crystal, case, method, remark, calculated VBM–CBM gap (counting any defect levels) [eV]
t-phase ZrO2 (P42/nmc) with 6.25% Sc (cation-site basis) and 1.56% compensating O vacancies (O-site basis), "polar-phase (001) in-plane lattice, ε_∥ = -3%, this phase in its lowest-energy epitaxial orientation, single quasirandom Zr30Sc2O63 supercell", DFT-LDA, not checked against measurements, 3.85